DFT results

4H-SiC in P63mc, O on C's site, 4H polytype, hexagonal (h) C site, neutral, O relaxed off the site, averaged over directions | r2SCAN + T-matrix and Boltzmann transport (remark: this method missed its lab check; rough, as a distortion around the defect is nearly unstable) | lattice thermal conductivity at 300 K (1e17 defects/cm³) 425 W/(m K) | lattice thermal conductivity at 300 K (1e18 defects/cm³) 400 W/(m K) | lattice thermal conductivity at 300 K (1e19 defects/cm³) 292 W/(m K) | lattice thermal conductivity at 300 K (1e20 defects/cm³) 115 W/(m K)